Compound	Space group	Method	Volume [Å³/atom]
potassium cobalt oxide K2CoO2	Ibam	r²SCAN	16.6